First-principles data

| Crystal | Case | Method | Remark | Result |
|---|---|---|---|---|
| (0001)-oriented β-Si3N4 with surface concentrations of 6.0 × 10¹⁴ NH2/cm² and 6.0 × 10¹⁴ NH/cm² | surface Si atom (bonded to 3 N, and to O of the adsorbate; 1.5 Å below the adsorbate-free surface's top heavy atom) beside reacted O3 (split into O2 (on Si) and H2NO (with NH2 from the slab, with no bond to the surface)), coverage = 0.67/nm2 | r2SCAN+rVV10 | other products may be lower | shortest Si–N bond 1.70 angstrom; largest bond length d(Si–N) 1.72 angstrom; bond length between surface Si and adsorbate O 1.72 angstrom |
| bare NiSi(010), in the setting Pnma, whose b is the shortest axis | Si atom (in C6H18N3Si; bonded to 3 N, and to Si of the surface) of reacted SiH(NMe2)3 (split into C6H18N3Si (on Si) and H (on Ni)), coverage 0.89 per nm² | r2SCAN+rVV10 | the thin slab distorts; the surface is metastable, as it has a lower form; other products may be lower | shortest Si–N bond 1.72 angstrom; largest bond length d(Si–N) 1.91 angstrom; distance from Si to the surface Si atom it is bonded to 2.37 angstrom; height along the surface normal, measured from the adsorbate-free slab's topmost heavy atom 2.1 angstrom |
| bare RuAl (110) substrate | Si atom (in C4H12N2Si; bonded to 2 N, and to 2 Ru and Al of the surface) of reacted SiH2(NMe2)2 (split into C4H12N2Si (on Al and Ru) and 2 × H (on Ru)), coverage = 1.00/nm2 | r2SCAN+rVV10 | other products may be lower | shortest Si–N bond 1.73 angstrom; largest bond length d(Si–N) 1.83 angstrom; d(Si–Ru_surf) 2.35 angstrom; d(Si–Al_surf) 2.62 angstrom; height along the surface normal, measured from the adsorbate-free slab's topmost heavy atom 1.9 angstrom |
| bare Rh(111) | Si atom (in C4H12N2Si; bonded to 2 N, and to 3 Rh of the surface) of reacted SiH2(NMe2)2 (split into C4H12N2Si (on Rh) and 2 × H (on Rh)), coverage 1.01 per nm² | r2SCAN+rVV10 | other products may be lower | shortest Si–N bond 1.71 angstrom; largest bond length d(Si–N) 1.81 angstrom; closest Si–Rh contact distance to the surface 2.29 angstrom; distance from Si to the farthest surface Rh atom bonded to it 2.61 angstrom; height along the surface normal, measured from the adsorbate-free slab's topmost heavy atom 1.9 angstrom |
| am-Al2O3 with a surface OH concentration of 7.2 per nm² | Si atom (bonded to 2 N and 2 C) of intact adsorbed SiMe2(NMe2)2, coverage = 0.90/nm2 | r2SCAN+rVV10 | one small patch, and a learned potential made the glass; the surface is metastable, as it has a lower form | shortest Si–N bond 1.76 angstrom; largest bond length d(Si–N) 1.83 angstrom; shortest Si–C bond 1.84 angstrom; largest bond length d(Si–C) 1.88 angstrom; height along the surface normal, measured from the adsorbate-free slab's topmost heavy atom 1.0 angstrom |
| (101) surface of α-cristobalite SiO2 with a single-silanol density of 4.9 nm⁻² | Si atom (in C5H15N2Si; bonded to 2 N and C, and to O of the surface) of the adsorbed product of the step O-H* + SiMe2(NMe2)2 → O-SiMe(NMe2)2* + CH4, coverage = 0.61/nm2 | r2SCAN+rVV10 | the product may have lower forms | shortest Si–N bond 1.70 angstrom; largest bond length d(Si–N) 1.75 angstrom; Si–C bond length 1.86 angstrom; d(Si–O_surf) 1.64 angstrom; height along the surface normal, measured from the adsorbate-free slab's topmost heavy atom 1.6 angstrom |